Calculated properties

chalcopyrite cadmium tin arsenide / RPBE / polycrystalline shear modulus G: 22.1 GPa / polycrystalline Young's modulus E: 56.4 GPa / polycrystalline Poisson's ratio ν: 0.277 / stiffness matrix element C11: 61.9 GPa / stiffness matrix element C12: 32.0 GPa / stiffness matrix element C13: 32.6 GPa [experimental value: Young's modulus = 75.3 GPa]
K2Ca(CO3)2 [R-3m] / HSEsol / polycrystalline shear modulus G: 24.8 GPa / polycrystalline Young's modulus E: 64.2 GPa / polycrystalline Poisson's ratio ν: 0.293 / stiffness matrix element C11: 128 GPa / stiffness matrix element C12: 40.4 GPa / stiffness matrix element C13: 29.9 GPa